Simulation summary

Within MACE-MPA-0 (machine-learned potential), HfTiRu6C (F-43m) is found to have a bulk modulus of 249 GPa.

Within PBEsol, Zr6CoIn2 (P-62m, #189) is found to have a bulk modulus of 108 GPa.

MnAu6CdAg (Cm, #8) was studied in PET-OMat-S (machine-learned potential), where its bulk modulus equals 113 GPa.

Within PET-OMat-S (machine-learned potential), InGa4AsSb4 (R3m, #160) is found to have a bulk modulus of 44 GPa.

Within PBEsol, Zr3Ni (Cmcm, #63) is found to have a bulk modulus of 113 GPa.

ordered MoS0.5Se1.5 (Pmn21, #31) was studied in rVV10, where its bulk modulus equals 51 GPa.

Zr5Cu2Al (I4/mmm, #139) was studied in PET-MAD-S 1.6 (machine-learned potential), where its bulk modulus equals 105 GPa.

Within PBEsol, Ag4SiCO6 (Pm) is found to have a bulk modulus of 79 GPa.

Ti3Cu4Ge2 (P-62m, #189) was studied in PBEsol, where its bulk modulus equals 156 GPa.

Within SevenNet-0 (machine-learned potential), Ba4LiAg3Cu4As8 (I-42m) is found to have a bulk modulus of 64 GPa.

MnPdS2 (R-3m, #166) was studied in PBEsol (remark: doubtful: it relaxed to a cell whose proportions differ from the given one's by over 8%), where its bulk modulus equals 104 GPa.

NaLi2MoO3F3 (R3, #146) was studied in vdW-DF3-opt1, where its bulk modulus equals 58 GPa.